DFT results

AgMg8Cd7Te16 [P1, triclinic], (100) surface plane, slab: large by the study of adsorption in BEEF-vdW (on RPBE's structures) → spread of the adsorption energy of Cl over BEEF-vdW's ensemble 0.19 eV